Computed values

crystal, space group, case, method, remark, atomic volume [Å3/atom]
CaSrTi2O6, "P4/mmm, #123", -, SevenNet-0 (machine-learned potential), -, 12.0
Zr2TiVSi4, "Pmm2, #25", 9 GPa, MACE-MPA-0 (machine-learned potential), -, 15.2
Hf2Ta2NbC5, "R-3m, #166", -1% isotropic strain within the (0001) plane, SevenNet-l3i5 (machine-learned potential), -, 11.6
ordered Si0.5Ge0.5, "Pmm2, #25", -, PBE, -, 21.9
CdZnS2, P3m1, -, PBEsol, -, 21.9
AlB5N3P3, P-6m2, -, GFN1-xTB (tight binding), doubtful: it relaxed to a cell whose proportions differ from the given one's by over 8%, 12.3
NaSnP, "P63mc, #186", +2% isotropic strain within the (10-10) plane, RPBE, -, 28.5
H4MgZnO4, "C2/m, #12", uniaxial [010] strain of -0.75%, PBE+D3(BJ), -, 8.0